{"compound": "a-In-Zn-O (cation ratio In:Zn = 1:3)", "system": "O atom (bonded to 1 In and 3 Zn; 2.76 Å from the defect) at an O vacancy holding two H (charge +2; as one H on metal and a hydroxyl; the missing O was bonded to 2 In and 2 Zn; nearest metals Zn at 1.8 Å, Zn at 2.3 Å, In at 2.5 Å, In at 2.6 Å and Zn at 2.8 Å)", "method": "r2SCAN", "remark": "such values missed their lab check; a learned potential made the glass; the sign means little, as η is near 1", "quadrupole coupling C_Q of ¹⁷O [MHz]": 1.00, "field-gradient asymmetry η": 0.97}
{"compound": "ZnTe", "system": "point defect Ge_Zn", "method": "r²SCAN+rVV10 with HSE06 band edges", "remark": "such peaks were too low in GaN", "emission peak if radiative (electron capture at charge +1) [eV]": 1.20}
{"compound": "gas-phase reaction SbMe2(iPr) → SbMe2 + iPr", "method": "ωB97M(2)//PBE0-D3(BJ)", "bond dissociation enthalpy at 298 K [kJ/mol]": 232.2}
{"compound": "gas-phase reaction AlI3 + H2S → AlI2(SH) + HI", "method": "ωB97M(2)//PBE0-D3(BJ)", "remark": "not checked against measurements; the saddle lies below the separated products; the barrier from the reactants' complex may be much higher", "activation enthalpy at 298 K (one step, from separated reactants) [kJ/mol]": 22.7}
{"compound": "gas-phase dissociation GaH(OiPr)⁺ → GaH + OiPr⁺ (rearranged)", "method": "ωB97M-V//ωB97X-D3(BJ)", "remark": "not checked against measurements", "dissociation energy at 0 K [eV]": 1.08}
{"compound": "HfZrO4", "space_group": "Pc, no. 7", "system": "point defect Pt_Hf, ordered phase of the alloy, minimum-energy defect configuration at each q", "method": "DD-r²SCAN", "remark": "not checked against measurements", "relaxation volume (charge +1, Fermi level at the valence band top) [Å³]": 2.5, "relaxation volume (charge +1, Fermi level at the conduction band bottom) [Å³]": 4.7}
{"compound": "diamond cubic Si", "space_group": "Fd-3m", "system": "B on Si's site next to interstitial O, charge -1, atom: B with 4 Si at 2.03 to 2.09 Å, part of the defect", "method": "PBEsol ΔSCF on r²SCAN geometries", "remark": "such values missed their lab check, which had only other elements; one k-point can split like atoms by about 0.3 eV", "core-level B 1s binding-energy shift (relative to B on Si's site at charge -1) [eV]": -0.25}
{"compound": "amorphous SiO2 with one OH group to six Si (modelled as Si36O75H6)", "system": "one CO molecule, at one cell's bottleneck, in a ring of 6 Si and 6 O atoms, centred 1.93 Å from the nearest atom of the undisturbed glass, closest contact C to O 2.47 Å", "method": "r²SCAN+rVV10", "remark": "not checked against measurements; the glass is a bond-switching model", "barrier to permeation (highest point of the easiest path through the glass, relative to the free gas) [eV]": 1.31, "barrier to diffusion (highest point of the easiest path through the glass, relative to the lowest site) [eV]": 1.65, "zero-point correction to the barrier to permeation [eV]": 0.07}
{"compound": "PdAl", "space_group": "P2_13, no. 198", "system": "vacancy-mediated Al self-diffusion jump, d = 3.01 Å, Δ(x, y, z) = (-0.19, 0.31, 0.5) in fractional coordinates", "method": "r2SCAN", "remark": "not checked against measurements", "energy barrier [eV]": 1.01}
{"compound": "an O vacancy near the interface of monoclinic HfO2(001) on amorphous SiO2", "system": "6.2 Å into the amorphous SiO2 from interface 1, at a site bonded to 2 Si", "method": "HISS", "remark": "one site in one model; one charge is only metastable; includes a wider rearrangement of the stack; not converged with the cell's size; the same calculation in HSE06 missed its lab check", "transition level above valence band of monoclinic HfO2 (+2/+1) [eV]": 6.97}
{"compound": "amorphous In-Ga-Zn oxide (In:Ga:Zn = 2:1:1)", "system": "Zn atom (bonded to 4 O; 3.80 Å from the defect) at interstitial H (charge -1; as H on metal; nearest metals Zn at 1.7 Å, In at 1.9 Å, In at 2.6 Å, Zn at 2.7 Å and In at 3.0 Å)", "method": "r2SCAN", "remark": "not checked against measurements; a learned potential made the glass; usually not the lowest form at this charge; without the cell's charged background, about 0.2 eV higher per unit of positive charge; with the core hole its sign may differ", "initial-state Zn 1s binding-energy shift (relative to its element's mean in the defect-free film) [eV]": -0.60, "initial-state Zn 1s binding-energy shift (relative to the same atom without the defect) [eV]": -0.13}
{"compound": "gas-phase reaction MgF2 → MgF + F", "method": "a collision-limit estimate on ωB97M-V//PBE0-D3(BJ)", "remark": "not checked against measurements", "log10 of an upper bound on the high-pressure rate constant in s⁻¹ (200 °C)": -47.0, "log10 of an upper bound on the high-pressure rate constant in s⁻¹ (300 °C)": -35.9, "log10 of an upper bound on the high-pressure rate constant in s⁻¹ (400 °C)": -28.1}
{"compound": "the gas-phase reaction [Y(SiMe3)3]2 → 2 Y(SiMe3)3", "method": "a collision-limit estimate on r²SCAN-D4//PBE0-D3(BJ)", "remark": "not checked against measurements", "log10 of an upper bound on the high-pressure rate constant in s⁻¹ (200 °C)": -18.3, "log10 of an upper bound on the high-pressure rate constant in s⁻¹ (300 °C)": -11.3, "log10 of an upper bound on the high-pressure rate constant in s⁻¹ (400 °C)": -6.4}
{"compound": "ZnO", "system": "Mg_Zn-V_Zn associate, charge 0, spin 1, about C1 symmetry, nucleus: Zn with 4 O at 1.94 to 2.01 Å, 5.31 Å from the atom with the most spin", "method": "HSE06", "remark": "the isotropic part lacks core polarization", "principal ⁶⁷Zn hyperfine value (smallest in size) [MHz]": -7.68, "principal ⁶⁷Zn hyperfine value (middle in size) [MHz]": -8.42, "principal ⁶⁷Zn hyperfine value (largest in size) [MHz]": -10.5}
{"compound": "NaPt3B", "space_group": "P6/mmm, no. 191", "system": "r2SCAN lattice parameters and atomic positions", "method": "LAK + Boltzmann transport with a constant mean free path", "remark": "the same calculation in r2SCAN missed its lab check; a component's sign depends on the scattering that is assumed", "ordinary weak-field Hall coefficient at 295 K (negative if electron-like) (field along a) [×10⁻¹⁰ m³/C]": -1.54, "ordinary weak-field Hall coefficient at 295 K (negative if electron-like) (field along c) [×10⁻¹⁰ m³/C]": 1.98, "ordinary weak-field Hall coefficient at 295 K (negative if electron-like) (averaged over directions) [×10⁻¹⁰ m³/C]": -0.366}
{"compound": "gas-phase ion-pair formation e⁻ + Ag(MeCp) → Ag⁺ + MeCp⁻ + e⁻", "method": "PBE0-D3(BJ)//ωB97X-D3(BJ)", "remark": "not checked against measurements", "thermochemical threshold energy at 0 K [eV]": 7.42}